(101̄0)-oriented MgZnSe₂ surface (R3̄m, rhombohedral), 5.5 Å thin film / revPBE+D3(BJ) / theoretical smallest direct gap 1.131 eV
(112̄0)-oriented LiCuHBr surface (R3m, rhombohedral), 7.5 Å thin film / DFT (PBE) / theoretical smallest direct gap 2.562 eV
Ba2LaNbO6 (C2/m) / HSE06@PBE / theoretical smallest direct gap 5.071 eV
(100)-oriented Ga₂AlAs₃ surface (Imm2, orthorhombic), 6.1 Å thin film / HSE06@PBE / theoretical smallest direct gap 1.492 eV